Calculated properties

Task: estimate the DD-r2SCAN + one-dimensional multiphonon theory with HSE06 coupling result for fluorine substituting for oxygen next to a hydrogen interstitial defect in ZrHfO4 [#7] (on the O site with 1 Hf + 2 Zr neighbours at a mean 2.11 Å, net spin 1 μB at charge +1 and 0 μB at charge 0, in a metastable form at charge +1) (remark: one charge is never the lowest (negative U); the host also self-traps holes; depends on where the coupling is taken; such values missed their lab check badly, and real capture can be far faster).
Answer: direct multiphonon hole capture cross-section at 300 K, charge state 0 7.5e-16 cm²

Q: What does LAK on r2SCAN+rVV10 geometries give for 2H-WSe2 (P63/mmc) with V on 12.5% of the W sites (2.0×10²¹ cm⁻³) (bulk layered crystal, periodic array of neutral dopants, at the undoped r2SCAN+rVV10 lattice, no spin-orbit coupling) (remark: not checked against measurements)?
A: The Fermi level depth below the valence band maximum (undoped host, rigid-band approximation, same hole concentration) is 0.466 eV and the density of states at E_F with the host bands unperturbed and E_F shifted to give the same hole concentration is 1.1e+22 per eV per cm³.